* Rb$_3$YNp$_2$Se$_6$ [C2/m, No. 12]: r2SCAN+rVV10 shifted to the HSE06 gap calculated blueshift of the absorption onset from the bandgap 0.27 eV, photon energy at which the direct absorption coefficient reaches 10 μm⁻¹ 2.30 eV, optical absorption coefficient for vertical transitions at a wavelength of 589 nm 6.1 per μm, photovoltaic efficiency limit of a 0.5 μm film from direct optical transitions 20.1 %
* Cs2ZnFe3F12 [C2/m]: r2SCAN+U shifted to the HSE06 gap calculated blueshift of the absorption onset from the bandgap 0.00 eV, photon energy at which the direct absorption coefficient reaches 10 μm⁻¹ 5.57 eV, optical absorption coefficient for vertical transitions at a wavelength of 589 nm 0.00 per μm, photovoltaic efficiency limit of a 0.5 μm film from direct optical transitions 6.8 %
* PtIrO$_4$ [I4$_1$md, No. 109]: r2SCAN shifted to the HSE06 gap calculated blueshift of the absorption onset from the bandgap 0.10 eV, photon energy at which the direct absorption coefficient reaches 10 μm⁻¹ 1.27 eV, optical absorption coefficient for vertical transitions at a wavelength of 589 nm 53 per μm, photovoltaic efficiency limit of a 0.5 μm film from direct optical transitions 29.4 %
* K2Y2TiS6 [C2/m]: r2SCAN+rVV10 shifted to the HSE06 gap calculated blueshift of the absorption onset from the bandgap 0.30 eV, photon energy at which the direct absorption coefficient reaches 10 μm⁻¹ 2.64 eV, optical absorption coefficient for vertical transitions at a wavelength of 589 nm 0.00 per μm, photovoltaic efficiency limit of a 0.5 μm film from direct optical transitions 10.9 %